First-principles data

When the junction between GaAs and MgS0.875Te0.125, (110) orientation, at the in-plane lattice constant of GaAs is calculated with HSE06+SOC, the valence band offset (GaAs relative to MgS0.875Te0.125) is 1.681 eV, the calculated band gap of GaAs is 1.304 eV and the calculated band gap of MgS0.875Te0.125 is 3.440 eV.